Calculated properties

We ran DFT (r2SCAN) on Zn replacing Sn (9-fold site) in monoclinic Sn3Ga2Sr3 [P21/m] (substituted fraction x = 1/12) and found that its a is 4.694 angstrom, its lattice parameter b is 16.08 angstrom, its c lattice constant is 6.560 angstrom, its average of the 2 shortest interatomic distances from the doping site is 2.659 angstrom and its relative variation of the volume per atom is -0.976 %.

We ran DFT-PBEsol on monoclinic ZnHgMg2Se2S2 [C2] and found that its bulk modulus is 57 GPa.

We ran GW (G0W0@r2SCAN) on Ga2O3 [Pbcn] and found that its computed direct gap Eg,dir is 4.762 eV. Experiment gives Ga2O3 (β, C2/m) a smallest direct gap of 4.9 eV (ARPES).

We ran DFT (r2SCAN) on a tetragonal AuRu2Y3(1 1 0) slab [P4/mmm] (thickness t = 4.8 Å) and found that its work function φ is 2.88 eV.